Calculated properties

## cubic Y2O3 (Ia-3), Sn on Y's site, on the Y site with 6 O neighbours at a mean 2.28 Å, net spin 0 μB at charge +1 and 1 μB at charge 0
DD-r2SCAN results
remark: one charge is never the lowest (negative U); from an extrapolated curve; such values missed their lab check
Franck–Condon shift dFC in charge state 0, from the geometry of charge state +1: 1.16 eV
Huang–Rhys factor for lattice relaxation after the charge-state change +1 → 0, evaluated in charge state 0: 27

## 2H-aluminum nitride, V_N-Zn_Al associate, net magnetization 0 μB (q = +2), 1 μB (q = +1)
DD-r2SCAN results
remark: such values missed their lab check
Franck–Condon shift dFC in charge state +2, from the geometry of charge state +1: 1.20 eV
Huang–Rhys factor for lattice relaxation after the charge-state change +1 → +2, evaluated in charge state +2: 33
accepting-mode phonon energy ħΩ for charge state +2, along the +2/+1 configuration coordinate: 32 meV
Franck–Condon shift dFC in charge state +1, from the geometry of charge state +2: 1.25 eV
Huang–Rhys factor for lattice relaxation after the charge-state change +2 → +1, evaluated in charge state +1: 32
accepting-mode phonon energy ħΩ for charge state +1, along the +2/+1 configuration coordinate: 34 meV

## wurtzite zinc oxide, V_Zn-Cu_Zn associate, net magnetization 4 μB (q = +1), 3 μB (q = 0)
HSE06 results
remark: the spin is unsure; such values missed their lab check
Franck–Condon shift dFC in charge state +1, from the geometry of charge state 0: 0.54 eV
Huang–Rhys factor for lattice relaxation after the charge-state change 0 → +1, evaluated in charge state +1: 17
accepting-mode phonon energy ħΩ for charge state +1, along the +1/0 configuration coordinate: 23 meV
Franck–Condon shift dFC in charge state 0, from the geometry of charge state +1: 0.72 eV
Huang–Rhys factor for lattice relaxation after the charge-state change +1 → 0, evaluated in charge state 0: 21
accepting-mode phonon energy ħΩ for charge state 0, along the +1/0 configuration coordinate: 29 meV

## diamond-cubic Ge (Fd-3m), As on Ge's site next to P on Ge's site, net spin 0 μB at charge +2 and 1 μB at charge +1
r2SCAN results
remark: the pair isn't bound at some charges; such values missed their lab check
Franck–Condon shift dFC in charge state +2, from the geometry of charge state +1: 0.25 eV
Huang–Rhys factor for lattice relaxation after the charge-state change +1 → +2, evaluated in charge state +2: 14
accepting-mode phonon energy ħΩ for charge state +2, along the +2/+1 configuration coordinate: 18 meV
accepting-mode phonon energy ħΩ for charge state +1, along the +2/+1 configuration coordinate: 14 meV